Calculated properties

crystal, space group, theory, remark, highest zone-center phonon frequency [cm-1]
tetragonal Cs2KZrOF5, "I4mm, #107", r2SCAN, without LO-TO splitting, 765